* LuZn4 (I4/mmm): r2SCAN meta-GGA bulk modulus 89 GPa
* ThZrSb (P4/nmm): r²SCAN+rVV10 bulk modulus 103 GPa
* LiIr (Pm-3m): DFT (PBE) bulk modulus 141 GPa
* Y2MgSn2 (P4/mbm): r2SCAN meta-GGA bulk modulus 66 GPa
* Eu2FeH6 (Fm-3m): r2SCAN meta-GGA bulk modulus 60 GPa
* rubidium tellurate (I4/mmm): r2SCAN meta-GGA bulk modulus 65 GPa
* Rb2CdI4 (Fd-3m): r²SCAN+rVV10 bulk modulus 14 GPa
* RbNa3Pd2C4 (P3m1): r²SCAN+rVV10 bulk modulus 44 GPa
* TlAg2CuTe2 (P-1): r²SCAN+rVV10 bulk modulus 38 GPa
* Ni2IrSi (I4/mcm): r2SCAN meta-GGA bulk modulus 260 GPa
* β-tantalum oxide nitride: r2SCAN meta-GGA bulk modulus 292 GPa
* Gd3RhIr2Sn3 (P-62m): r2SCAN meta-GGA bulk modulus 122 GPa